r2SCAN on HSE06 geometries run on gallium(III) nitride, N on the Ga site, charge +3, spin 1/2, about Cs symmetry, nucleus: Ga with 4 N at 1.93 to 1.95 Å, 1.95 Å from the atom with the most spin (remark: the isotropic part lacks core polarization; in a test radical the isotropic part was over 25% off the all-electron value) finished: ⁶⁹Ga isotropic hyperfine coupling = -102 MHz, b(⁶⁹Ga) (axial hf term, A∥ = a + 2b) = 3.40 MHz
PBEsol on HSE06 geometries run on β-Ga2O3 [C2/m], Mg on Ga's site, charge 0, spin 1/2, on the Ga site with 6 O at a mean 2.00 Å, about C1 symmetry, nucleus: Ga with 4 O at 1.81 to 1.86 Å, 3.29 Å from the atom with the most spin (remark: the isotropic part lacks core polarization) finished: ⁶⁹Ga isotropic hyperfine coupling = -18.3 MHz, b(⁶⁹Ga) (axial hf term, A∥ = a + 2b) = 0.66 MHz